Calculated properties

At the WC level, ordered CaS0.75Se0.25 (space group P4/mmm, no. 123) (at 0.5 gigapascals) shows a calculated smallest direct gap of 2.042 eV.